First-principles data

When a neutral tin antisite on the selenium site (Sn_Se) (site 3 of 3) in Sn4S5Se3 [P3m1] (36-atom cell, from the pure elements) is calculated with PBE+D3(BJ), the formation enthalpy is 0.9 eV.

We ran GGA-PBEsol on a corundum divanadium trioxide(0001) slab (4.7 Å film) and found that its total magnetic moment per atom is 0.8 μB per atom.

When a (001) thin film of indium monochloride (about 9 Å thick, with Au for the outermost In) is calculated with GGA-PBEsol, the average nearest-neighbor distance ⟨d_NN⟩ is 2.417 angstrom, the distance between the outermost atomic planes is 6.121 angstrom and the nearest-neighbour distance from a substitution site to the rest of the slab is 2.378 angstrom.

When In6C3Te2S [Cm] is calculated with GGA-PBEsol (remark: doubtful: it includes the strain energy of another functional's geometry), the formation energy is 0.4 eV atom⁻¹.

When RbSrAu10 [P6/mmm] is calculated with SevenNet-0 (machine-learned potential), the polycrystalline shear modulus in the Voigt-Reuss-Hill approximation is 17.31 GPa, the VRH Young's modulus is 48.31 GPa, the c11 is 90.04 GPa, the c12 is 56.43 GPa, the c13 is 72.07 GPa and the c33 is 148.3 GPa.

We ran GGA-PBEsol on a neutral sulfur monovacancy (v_S) (4-fold site) in Nb4VS8 [P63/mmc] (26-atom cell, from the pure elements) and found that its formation enthalpy is 3.9 eV.

When hafnium zirconate [P21/c] is calculated with r²SCAN (remark: doubtful: it includes the strain energy of another functional's geometry), the formation energy is -3.8 eV atom⁻¹.

When Cs3RbGa4S8 [C2] is calculated with r2SCAN0 (remark: doubtful: it includes the strain energy of another functional's geometry), the alloy formation enthalpy from the C2/c parent compounds CsGaS2 and RbGaS2 is 1.903 meV/atom.

Measurements on bulk AlAs (F-43m) find a band gap of 2.17 eV (indirect, approximate). When the (11-20) surface of wurtzite AlAs [P63mc] (10.0 Å film) is calculated with PBE0@PBE, the calculated E_g is 2.9 eV.

We ran HSE06 on InScO3 [R3c] and found that its calculated lowest direct band-gap energy E_dir is 4.185 eV.

When an AlBN2(010) slab [Pmc21] (20.1 Å film) is calculated with GGA-PBEsol, the average nearest-neighbor distance ⟨d_NN⟩ is 1.657 angstrom, the film thickness t from the outermost nuclear positions is 18.22 angstrom and the minimum interatomic distance is 1.554 angstrom.

When a tin atom occupying a niobium lattice site (Sn_Nb) (next to 3 C and 3 N) in Hf4Nb2CN5 [P3m1] (25% Sn) is calculated with GGA-PBEsol, the a-axis lattice constant is 3.189 angstrom, the unit-cell parameter c is 16.10 angstrom, the average bond length at the dopant site (6 nearest neighbors) is 2.774 angstrom and the lattice volume change on a per-atom basis is 5.215 %.

When a PbSb2O6-type calcium metaantimonate(11-20) slab [P-31m] (8.0 Å film) is calculated with GGA-PBE, the CBM depth below vacuum is 5.4 eV.

We ran PBE+D3(BJ) on a sheet of Mo2SSe3 [Cm] (1 layer) (remark: doubtful) and found that its ionization energy is 5.2 eV.

We ran MS2 on a neutral O vacancy (next to 1 Pd) in Sr2PdO3 [Immm] (under +3.6% of biaxial strain in the (001) plane, 30-atom cell) and found that its calculated largest energy gap near the Fermi level is 0.453 eV and its calculated energy separation between the highest filled and lowest empty states is 0.189 eV.

We ran GGA-PBE on an oxygen atom occupying a nitrogen lattice site (O_N) (site 2 of 2) in δ3-molybdenum mononitride (4.17% O) and found that its D(E) averaged from about 0.4 eV below to about 0.4 eV above E_F is 0.398 states/eV per atom.

When Ca4ZnO5 [I4/m] is calculated with PET-MAD-S 1.6 (machine-learned potential), the mean atomic volume is 13 Å³/atom.

When TaNbC [P3m1] is calculated with PET-OMAD-S (machine-learned potential), the mean atomic volume is 14 Å³/atom.

When the (0001) surface of 4H-Au [P63/mmc] (4.8 Å film) is calculated with RPBE (remark: doubtful), the D(E) averaged from about 0.2 eV below to about 0.2 eV above E_F is 0.304 states/eV per atom.

Measurements on the (110) surface of GaAs (F-43m) find an electron affinity of 4.07 eV (single crystal, (110) face, photoelectric threshold minus gap). When a gallium monoarsenide(110) slab (22.0 Å film) is calculated with revPBE, the CBM depth below vacuum is 4.0 eV.

We ran LDA on a sheet of Sn2SeS3 [P-3m1] (1 layer) and found that its CBM depth below vacuum is 5.5 eV.

We ran PBE0@PBE on Zn3SO2 [Cmc21] and found that its calculated E_g is 3.4 eV.

We ran LDA on YThN2 [P4/mmm] and found that its mean atomic volume is 16 Å³/atom.

We ran PET-OMAD-S+D3(BJ) (machine-learned potential) on a phosphorus atom occupying an arsenic lattice site (P_As) (next to 2 Ga and 2 In) in In2GaAs3 [I-4m2] (1 in 15) and found that its substitution energy is -0.1 eV.